Computed values

With r²SCAN, we obtain for Sn transport along the coincidence interface of Cu(111) with SiO2(0001) (α-quartz, O-terminated) (surface cell ratio 4:1, misorientation 0°, ε1 = 2.8% and ε2 = 2.8% in SiO2) (remark: this method missed its lab check; an idealized interface) a Sn_Cu–V_Cu pair migration barrier along [-101] of 1.52 eV, a Sn_Cu–V_Cu pair migration barrier along [1-21] of 1.52 eV, a Sn interstitial/interstitialcy migration energy, [-101] direction of 1.32 eV and a Sn interstitial/interstitialcy migration energy, [1-21] direction of 1.32 eV. With r²SCAN, we obtain for Sn diffusion along the coincidence interface of Cu(111) with Ta-terminated trigonal Ta2N(0001) (surface cell ratio 13:9, misorientation 13.9°, ε1 = -1.2% and ε2 = -1.2% in Ta2N) (remark: this method missed its lab check; an idealized interface) a Sn_Cu–V_Cu pair migration barrier along [-101] of 1.35 eV and a Sn_Cu–V_Cu pair migration barrier along [1-21] of 1.35 eV.